Simulation summary

Crystal, Space group, Case, Theory, Result
Ti3Co, Imm2, "(100) face, 8.6-Å-thick slab", HSE06 hybrid DFT, density of states within about 0.2 eV of the Fermi level 0.748 states/eV per atom
BaNiO3, P63mc, "Au substituting for Ni, 1 in 6", HSE06 hybrid DFT, theoretical widest gap near the Fermi level 1.281 eV; theoretical gap between filled and empty levels 1.259 eV; net spin moment of the cell 1 μB; largest spin moment on one atom 0.804 μB
Ca6Zn5Ga, Cmmm, "(010) face, 7.6-Å-thick slab", HSE06 hybrid DFT, theoretical band gap 0.00 eV
CsAgCl2, P4/nmm, -, HSE06 hybrid DFT, theoretical smallest direct gap 4.000 eV